First-principles data

According to r²SCAN, Ti3Sn (space group I4/mmm) has a plasma energy ħω_p of 2.34 eV, an rms Fermi velocity ⟨v_F²⟩^(1/2) of 2.47 ×10⁵ m/s, an electrical resistivity times electron MFP of 23.1 ×10⁻¹⁶ Ω m², a minimum plasma energy ħω_p of 1.77 eV, a ħω_p (max) of 2.58 eV and a ρλ product along the best axis of 19.4 ×10⁻¹⁶ Ω m².